1. dissociative electron attachment to gas-phase ScHCl₂ yielding ScCl₂⁻ + H: ωB97M-V//ωB97X-D3(BJ) (remark: not checked against measurements) thermochemical threshold at 0 K 1.40 eV
2. gas-phase electron-impact dissociative ionization e + FeCl₂(CO) → FeCl₂⁺ + CO + 2e: ωB97M-V//ωB97X-D3(BJ) (remark: not checked against measurements) thermochemical threshold at 0 K 10.85 eV